According to r²SCAN, YRh$_{5}$As$_{2}$ in Immm has a mean atoms-in-molecules (AIM) charge on Y of 1.83 e, a mean atoms-in-molecules (AIM) charge on Rh of -0.34 e and a mean atoms-in-molecules (AIM) charge on As of -0.06 e.